Crystal  Space group  Functional  Remark  Enthalpy of mixing ΔH_mix from the Aea2 end members BaO3 and BaS3 [meV atom⁻¹]
BaS2O  Aea2  r2SCAN  doubtful: the cell and its end members may not have kept one structure  124.9